Calculated properties

Task: estimate the HSE06 ΔSCF on r2SCAN+rVV10 geometries result for a C atom (in a molecule with no bond to the surface; bonded to 3 H and C; one of 2 alike) of intact adsorbed ZnEt2 on TMS-functionalized α-cristobalite SiO2(101) with 2.4 O-TMS and 2.4 OH per nm² (coverage 0.61 per nm²) (remark: its lab check passed, but had no case like this; one of several forms of this termination).
Answer: C 1s binding energy (referenced to the vacuum level of the adsorbate-free surface, calibrated to one measured line) 288.99 eV

Q: What does PBEsol ΔSCF on r2SCAN+rVV10 geometries give for a C atom (in C4H10Ga; bonded to 3 H and C; 1.4 Å above the adsorbate-free surface's top heavy atom) of the adsorbed product of the step O-H* + GaEt3 → O-GaEt2* + C2H6 on surface-hydroxylated m-HfO2(-111) (2.3 OH_t and 2.3 OH_br per nm²) (coverage 0.76 per nm²) (remark: its lab check passed, but had no case like this; the product may have lower forms)?
A: The C 1s binding energy (referenced to the vacuum level of the adsorbate-free surface, calibrated to one measured line) is 289.72 eV.